Calculations on gaseous Pd(CO) (name: carbonylpalladium) with binary-encounter-Bethe (BEB) theory on Hartree-Fock orbitals with an ωB97M-V threshold (remark: not checked against measurements; Hartree-Fock's electronic state may differ from DFT's) yield a total electron-impact ionization cross section at 70 eV of 8.74 Å², a total electron-impact ionization cross section at 100 eV of 8.80 Å², a total electron-impact ionization cross section at 200 eV of 7.47 Å², a total electron-impact ionization cross section at 500 eV of 4.67 Å² and a total electron-impact ionization cross section at 1000 eV of 2.90 Å².
Calculations on gaseous TeH(SH) (name: hydrido(sulfanyl)tellurium) with binary-encounter-Bethe (BEB) theory on Hartree-Fock orbitals with an ωB97M-V threshold (remark: not checked against measurements) yield a total electron-impact ionization cross section at 70 eV of 9.54 Å², a total electron-impact ionization cross section at 100 eV of 8.72 Å², a total electron-impact ionization cross section at 200 eV of 6.33 Å², a total electron-impact ionization cross section at 500 eV of 3.47 Å² and a total electron-impact ionization cross section at 1000 eV of 2.04 Å².
With binary-encounter-Bethe (BEB) theory on Hartree-Fock orbitals with an ωB97M-V threshold, we obtain for gaseous AlH3(OMe2) (name: (dimethyl ether)trihydridoaluminium) (remark: not checked against measurements) a total electron-impact ionization cross section at 70 eV of 11.4 Å², a total electron-impact ionization cross section at 100 eV of 10.9 Å², a total electron-impact ionization cross section at 200 eV of 8.50 Å², a total electron-impact ionization cross section at 500 eV of 4.93 Å² and a total electron-impact ionization cross section at 1000 eV of 2.97 Å².
Calculations on gaseous GaMe2(SMe) (name: (methanethiolato)dimethylgallium) with binary-encounter-Bethe (BEB) theory on Hartree-Fock orbitals with an ωB97M-V threshold (remark: not checked against measurements) yield a total electron-impact ionization cross section at 70 eV of 15.6 Å², a total electron-impact ionization cross section at 100 eV of 15.0 Å², a total electron-impact ionization cross section at 200 eV of 11.8 Å², a total electron-impact ionization cross section at 500 eV of 6.98 Å² and a total electron-impact ionization cross section at 1000 eV of 4.29 Å².